Calculated properties

transition-state theory on rev-vdW-DF2//r2SCAN+rVV10 run on clean TiN (100) facet, reaction [C5H7O2]* + Mo(C6H6)2 → [C5H7O2]Mo(C6H6)* + C6H6 at a full inhibitor layer of acetylacetone (enol) (bound by Hacac → C5H7O2* + ½ H2; 3.4 per nm²), less one molecule per cell,, 1.78 nm² supercell, gas pressure 10 Pa (remark: not checked against measurements; its electronic state is in doubt; the top may be a constrained point on the way into the layer; with estimated vibrations) finished: Arrhenius activation energy for reaction from the adsorbed state (250 °C) = 1.33 eV, log10 k_fwd (k_fwd in s⁻¹, adsorbed reactant) at 250 °C = -0.1
ωB97M-V//r2SCAN+rVV10 run on NH2/NH-terminated amorphous Si3N4 (4.3 NH2/nm², 4.3 NH/nm²), reaction Ru(acac)2(CO)2 → Ru(acac)2(CO)* + CO (Ru(acac)2(CO)2 = bis(acetylacetonato)dicarbonylruthenium), cell footprint 2.33 nm² (remark: r2SCAN+rVV10 missed its lab check on barriers; its edge-sharing tetrahedra may be unusually reactive; one patch of a glass that a learned potential made; the saddle may be that of another motion; the slab has a lower form) finished: activation barrier relative to the adsorbed state = 1.57 eV, energy of the transition state with respect to the separated reactants = 0.39 eV
r2SCAN+rVV10 run on bare (110) face of tungsten, tetrakis(dimethylamido)hafnium adsorbed on a full inhibitor layer of butanethiol (bound by BuSH → C4H9S* + ½ H2; 6.1 per nm²), cell footprint 1.48 nm² (remark: not checked against measurements) finished: molecular ΔE_ads (negative for binding) = -0.49 eV
transition-state theory on r2SCAN+rVV10 run on amorphous SiO2 with 4.1 OH/nm², GaCl3 adsorbed on a full inhibitor layer of (dimethylamino)trimethylsilane (bound by SiMe3(NMe2) + H* → SiC3H9* + C2H7N; 2.8 per nm²), less one molecule per cell,, 1.45 nm² supercell, gas pressure 10 Pa (remark: not checked against measurements; one patch of a glass that a learned potential made; the slab has a lower form; with estimated vibrations) finished: log10 θeq of the intact molecule at 250 °C, neglecting reactions = -2.9
r2SCAN+rVV10 run on bare Cu(111), reaction C4H3S* + H2O → thiophene + OH* at a full inhibitor layer of thiophene (bound by thiophene → C4H3S* + ½ H2; 4.7 per nm²), 1.48 nm² cell (remark: this method missed its lab check on layers' densities and losses; a higher saddle may lie on the way; the reference surface relaxed to a lower form; the surface rearranged as it relaxed) finished: energy of the transition state with respect to the separated reactants = 0.59 eV
optB88-vdW//r2SCAN+rVV10 run on hydroxylated monoclinic HfO2(-111) surface with 2.3 terminal and 2.3 bridging OH groups per nm², reaction [C6H6N]* + HfCl4 → Cl* + [C6H6N]HfCl3 at a full inhibitor layer of aniline (bound by aniline + OH* → C6H6N* + H2O; 4.6 per nm²), cell footprint 1.31 nm² (remark: not checked against measurements; a higher saddle may lie on the way; an unconfirmed saddle) finished: energy of the transition state with respect to the separated reactants = 2.50 eV, activation barrier relative to the adsorbed state = 2.96 eV
transition-state theory on HSE06-D3(BJ)//r2SCAN+rVV10 run on amorphous Al2O3 with 7.2 OH/nm², reaction O-H* + GaCl3 → O-GaCl2* + HCl at a full inhibitor layer of aniline (bound by aniline + OH* → C6H6N* + H2O; 4.5 per nm²), less one molecule per cell,, 1.11 nm² supercell, gas pressure 10 Pa (remark: not checked against measurements; one patch of a glass that a learned potential made; the slab has a lower form; with estimated vibrations) finished: Arrhenius activation energy for reaction from the adsorbed state (250 °C) = 0.81 eV, log10 k_fwd (k_fwd in s⁻¹, adsorbed reactant) at 250 °C = 5.3, log10 of the backward rate constant (s⁻¹) at 250 °C = 8.6, activation energy from the local Arrhenius slope for gaseous product desorption at 250 °C = 0.34 eV, log10(k_des/s⁻¹) of the gaseous product at 250 °C = 11.6, log10 γ (γ = reaction probability per collision) at 250 °C = -1.2
transition-state theory on rev-vdW-DF2//r2SCAN+rVV10 run on bare (0001) face of ruthenium, tris(acetylacetonato)ruthenium adsorbed on a full inhibitor layer of aniline (bound by aniline → C6H6N* + ½ H2; 1.9 per nm²), less one molecule per cell,, cell footprint 1.57 nm² (remark: not checked against measurements; with estimated vibrations) finished: molecular desorption activation energy from the local Arrhenius slope at 250 °C = 2.73 eV, common logarithm of k_des in s⁻¹ for the molecularly adsorbed species leaving intact at 150 °C = -8.4, common logarithm of k_des in s⁻¹ for the molecularly adsorbed species leaving intact at 250 °C = -2.2, common logarithm of k_des in s⁻¹ for the molecularly adsorbed species leaving intact at 350 °C = 2.0
r2SCAN+rVV10 run on disordered RuO2 layer on Ru(0001), with 3.8 OH per nm² (a model of ruthenium's native oxide), reaction O-H* + Mo(NMe2)4 → O-Mo(NMe2)3* + HNMe2 (Mo(NMe2)4 = tetrakis(dimethylamido)molybdenum), 1.57 nm² cell (remark: not checked against measurements; one patch of a glass that a learned potential made) finished: final-state energy with products adsorbed, relative to reactants at infinite separation = -3.94 eV, overall reaction energy, separated reactants to separated products = -3.67 eV, net reaction energy with reactants and products at infinite separation and the surface annealed = -3.81 eV, gaseous product desorption energy = 0.28 eV
transition-state theory on rev-vdW-DF2//r2SCAN+rVV10 run on wurtzite CoO(0001) with 5.7 bridging OH per nm² (a model of cobalt's native oxide), reaction Ru(tmm)(CO)3 → Ru(tmm)(CO)2* + CO (Ru(tmm)(CO)3 = tricarbonyl(trimethylenemethane)ruthenium) at a full inhibitor layer of butylphosphonic acid (bound by BuPO3H2 → PC4H10O3* + H*; 2.8 per nm²), less one molecule per cell,, 1.40 nm² cell, gas at 10 Pa (remark: not checked against measurements; a product has no bond to the surface, and might desorb; the separated products may be too high; this method nearly closes the oxide's gap; with estimated vibrations) finished: activation energy from the local Arrhenius slope for gaseous product desorption at 250 °C = 0.82 eV, log10(k_des/s⁻¹) of the gaseous product at 250 °C = 7.8
optB88-vdW//r2SCAN+rVV10 run on Cu2O(100) surface bearing 5.6 bridging OH groups per nm², representing the native oxide of copper, reaction O-H* + HfCl4 → O-HfCl3* + HCl at a full inhibitor layer of bis(dimethylamino)dimethylsilane (bound by SiMe2(NMe2)2 + H* → SiC4H12N* + C2H7N; 1.4 per nm²), less one molecule per cell,, cell footprint 1.43 nm² (remark: not checked against measurements) finished: overall reaction energy, separated reactants to separated products = -0.91 eV
optB88-vdW//r2SCAN+rVV10 run on bare (110) face of molybdenum, reaction MoO2Cl2 → MoOCl2* + O* at a full inhibitor layer of (dimethylamino)dimethyl(octyl)silane (bound by SiMe2(nOct)(NMe2) → SiC12H28N* + ½ H2; 2.6 per nm²), cell footprint 1.54 nm² (remark: not checked against measurements; other bonds change too) finished: final-state energy with products adsorbed, relative to reactants at infinite separation = -3.43 eV
r2SCAN+rVV10 run on clean TiSi2(001) with the C54 structure, reaction Hf(MeCp)2Me(OMe) → Hf(MeCp)2Me* + OMe* (Hf(MeCp)2Me(OMe) = methoxo(methyl)bis(methylcyclopentadienyl)hafnium), cell footprint 1.57 nm² (remark: this method missed its lab check on barriers; the saddle may be that of another motion; the slab has a lower form) finished: energy of the transition state with respect to the separated reactants = -1.58 eV, largest barrier from any local minimum along the path = 0.83 eV
transition-state theory on optB88-vdW//r2SCAN+rVV10 run on native oxide of molybdenum, modeled as amorphous MoO3 with 4.1 OH per nm², reaction [C4H9O3P]H* + MoCl5 → [C4H9O3P]MoCl4* + HCl at a full inhibitor layer of butylphosphonic acid (bound by BuPO3H2 + OH* → PC4H10O3* + H2O; 3.4 per nm²), 1.46 nm² supercell, gas pressure 10 Pa (remark: not checked against measurements; a chelated product may be lower; from a constrained structure, not a true saddle; one patch of a glass that a learned potential made; the products lie above the transition state; the separated products may be too high; with estimated vibrations) finished: base-10 logarithm of the per-site net rate in s⁻¹ at 250 °C, assuming no competing reactions = 1.4, base-10 logarithm of the per-site net rate in s⁻¹ at 400 °C, assuming no competing reactions = 1.4, base-10 logarithm of the per-site net rate in s⁻¹ at 550 °C, assuming no competing reactions = 1.4